Formula	Case	Functional	Remark	Surface stress along the 5.08 Å cell edge (tensile positive) [N/m]	Transverse surface stress (90° to the 5.08 Å cell axis, tensile > 0) [N/m]	Absolute value of the shear surface stress τxy with x parallel to the 5.08 Å lattice vector [N/m]
freestanding (010)-oriented antipolar Pbca ZrO2 thin film with a thickness of 6 cation layers	2 oxygen per 51 Å² of each face exchanged for 2 fluorine apiece, indices for lattice parameters 10.1, 5.3 and 5.1 Å	r2SCAN+rVV10	not checked against measurements	-0.45	-0.47	0.01